{"formula": "LaCoH6", "sg": "R-3m", "xc": "TM", "formation energy per atom [eV atom⁻¹]": -0.5}
{"formula": "ZrMn2Cd3", "sg": "P4/mmm", "xc": "optB88-vdW", "density of states within about 0.4 eV of the Fermi energy [states/eV per atom]": 0.765, "largest local magnetic moment (spin contribution) [μ_B]": 3.612}
{"formula": "C10H5ClF2N2OS", "sg": "P-1, triclinic", "xc": "r2SCAN+D3(BJ)", "formation energy per atom [eV atom⁻¹]": -0.3}
{"formula": "InSb5Te9", "sg": "P3m1, trigonal", "xc": "BEEF-vdW", "remark": "doubtful: the gap is so narrow that the bands may be crossed or inverted", "theoretical minimum direct band gap [eV]": 0.317}